Computed values

Within ωB97X-D3(BJ), gaseous SeMe(vinyl)⁻ (doublet, in loosely held pieces, anion of: methyl(vinyl)selenium) (remark: the ion is at best metastable) is found to have a closest Se-C distance of 1.885 Å.